Computed values

compound	functional	remark	result
single Al atom on freestanding pristine monolayer PtS2 in the 1T phase	HSE06+rVV10 on r2SCAN+rVV10 geometries	not checked against measurements; a trap on the path costs more to leave	barrier to pass through the sheet from where it lands 0.08 eV
Sr on free-standing divacancy graphene	r2SCAN+rVV10	not checked against measurements; assumes that the spin changes freely	barrier to pass through the sheet from where it lands 4.55 eV
lone cobalt atom on a free-standing one-layer 1H-MoSe2 membrane with a small pore of two neighbouring missing Se columns	RPBE on r2SCAN+rVV10 geometries	not checked against measurements; assumes that the spin changes freely; leaving the opening costs more	barrier to pass through the sheet from where it lands 1.44 eV; barrier to pass through the sheet from its deepest site 1.56 eV
Pt adatom on a free-standing 1T-PtSe2 monolayer with a nearest-neighbour Se divacancy across the layer, one vacancy in the top and one in the bottom face	rev-vdW-DF2 on r2SCAN+rVV10 geometries	not checked against measurements; leaving the opening costs more	barrier to pass through the sheet from where it lands 1.76 eV
one Si atom on free-standing graphene with a divacancy	rev-vdW-DF2 on r2SCAN+rVV10 geometries	r2SCAN+rVV10 missed the one such barrier measured; a trap on the path costs more to leave; only between two bound sites, not for getting free; partly strain, at r2SCAN+rVV10's lattice constant	barrier to pass through the sheet from where it lands 0.43 eV
single Mn atom on a pristine graphene monolayer without a substrate	HSE06+rVV10 on r2SCAN+rVV10 geometries	not checked against measurements; assumes that the spin changes freely	barrier to pass through the sheet from where it lands 9.26 eV
Cr/1H-TaS2 free-standing monolayer with one S2 double vacancy, both S atoms of a column removed (one Cr atom)	RPBE on rev-vdW-DF2 geometries	not checked against measurements	barrier to pass through the sheet from where it lands 2.28 eV
one Ta atom on free-standing monolayer 1T-PtS2 with two S vacancies, one in each face and as close as they can be	r2SCAN+rVV10	not checked against measurements; may not be converged; the empty opening is metastable; a trap on the path costs more to leave	barrier to pass through the sheet from where it lands 0.42 eV
Al single atom + V_S(top) in free-standing 1T-ZrS2 monolayer	RPBE on r2SCAN+rVV10 geometries	not checked against measurements	barrier to pass through the sheet from where it lands (from above) 1.82 eV; barrier to pass through the sheet from where it lands (from below) 1.74 eV
one W atom on free-standing monolayer 1H-MoTe2 with one Mo vacancy	RPBE on r2SCAN+rVV10 geometries	not checked against measurements; a trap on the path costs more to leave; leaving the opening costs more	barrier to pass through the sheet from where it lands 0.22 eV
Ru adatom on free-standing single-layer 1T-PtSe2 with a V_Pt monovacancy	rev-vdW-DF2 on r2SCAN+rVV10 geometries	not checked against measurements; a trap on the path costs more to leave; from below, a trap on the path costs more to leave; assumes that the spin changes freely	barrier to pass through the sheet from where it lands (from above) 1.14 eV; barrier to pass through the sheet from where it lands (from below) 3.52 eV
Cu adatom on free-standing 1H-phase MoS2 monolayer under 2% biaxial tension with a top-face and a bottom-face S vacancy placed as close as possible	HSE06+rVV10 on r2SCAN+rVV10 geometries	not checked against measurements	barrier to pass through the sheet from where it lands 2.08 eV
one Sb atom on free-standing monolayer 1H-WS2 with one W vacancy	HSE06+rVV10 on r2SCAN+rVV10 geometries	not checked against measurements; a trap on the path costs more to leave; assumes that the spin changes freely; leaving the opening costs more	barrier to pass through the sheet from where it lands 1.40 eV
one Bi adatom on free-standing monolayer 1H-MoS2 with a 21.8° pentagon-heptagon tilt boundary containing S-S bonds	r2SCAN+rVV10	not checked against measurements; assumes that the spin changes freely	barrier to pass through the sheet from where it lands 2.64 eV
single Sb atom on freestanding pristine monolayer PtS2 in the 1T phase	rev-vdW-DF2 on r2SCAN+rVV10 geometries	not checked against measurements	barrier to pass through the sheet from where it lands 2.87 eV
Pb adatom on a free-standing 1T-PtS2 monolayer with a nearest-neighbour S divacancy across the layer, one vacancy in the top and one in the bottom face	rev-vdW-DF2 on r2SCAN+rVV10 geometries	not checked against measurements; the empty opening is metastable	barrier to pass through the sheet from where it lands 2.14 eV
Mo single atom + V_S(top) in free-standing 1T-TiS2 monolayer	HSE06+rVV10 on r2SCAN+rVV10 geometries	not checked against measurements; a trap on the path costs more to leave; assumes that the spin changes freely	barrier to pass through the sheet from where it lands (from above) 0.46 eV; barrier to pass through the sheet from where it lands (from below) 0.85 eV
one Ti atom on free-standing monolayer 1T-HfS2 with two S vacancies, one in each face and as close as they can be	RPBE on r2SCAN+rVV10 geometries	not checked against measurements; the highest hop lies on one face, not in the crossing	barrier to pass through the sheet from where it lands 1.93 eV
isolated niobium atom on a free-standing hexagonal BN monolayer with a single nitrogen vacancy	RPBE on r2SCAN+rVV10 geometries	not checked against measurements; a trap on the path costs more to leave	barrier to pass through the sheet from where it lands (from above) 2.75 eV; barrier to pass through the sheet from where it lands (from below) 2.75 eV
single Ti atom on a pristine graphene monolayer without a substrate	rev-vdW-DF2 on r2SCAN+rVV10 geometries	not checked against measurements; assumes that the spin changes freely	barrier to pass through the sheet from where it lands 6.29 eV
single Co atom on free-standing monolayer 1H-WSe2 with one Se of the top layer substituted by O	RPBE on r2SCAN+rVV10 geometries	not checked against measurements; assumes that the spin changes freely	barrier to pass through the sheet from where it lands (from above) 1.48 eV; barrier to pass through the sheet from where it lands (from below) 1.87 eV; barrier to pass through the sheet from its deepest site 1.75 eV
one Pt atom on a free-standing 1H-MoS2 sheet with a MoS3 vacancy complex cut from the top side, three S neighbours of the missing Mo being absent	RPBE on r2SCAN+rVV10 geometries	not checked against measurements; a trap on the path costs more to leave; from below, a trap on the path costs more to leave; leaving the opening costs more	barrier to pass through the sheet from where it lands (from above) 0.10 eV; barrier to pass through the sheet from where it lands (from below) 0.42 eV
one Ru adatom on free-standing monolayer h-BN with a tetravacancy (one N and its three neighbours removed) with O substituted at all 6 rim sites	r2SCAN+rVV10	not checked against measurements; the top is a crossing of two electronic states; assumes that the spin changes freely	barrier to pass through the sheet from where it lands 0.76 eV
single Ca atom on freestanding pristine monolayer HfS2 in the 1T phase	HSE06+rVV10 on r2SCAN+rVV10 geometries	not checked against measurements; may not be converged; assumes that the spin changes freely	barrier to pass through the sheet from where it lands 5.35 eV